Calculated properties

When Ga2AsP(112) [zincblende (110)] covered by YF3(010) is calculated with r²SCAN+rVV10 with HSE06 band edges, the VBO (YF3 relative to Ga2AsP) is -5.69 eV and the CBO (YF3 relative to Ga2AsP) is 2.86 eV.
We ran r²SCAN+rVV10 on an Ir(111)/C54-type TiSi2(111) stack and found that its film–substrate separation is 1.58 Å.
When a largely disordered La3Cr gate on amorphous ZrO2, with 2 O/nm² at the interface is calculated with r2SCAN meta-GGA (remark: a learned potential made the glass; this method failed its lab check), the effective metal work function is 3.472 eV.
When the HfSiS–ML MoSi2N4 interface is calculated with r²SCAN+rVV10 with HSE06 band edges (remark: this method failed a lab check: a barrier's change between two contacts, against spectra), the barrier height ΦBn is 1.18 eV and the barrier height ΦBp is 1.197 eV.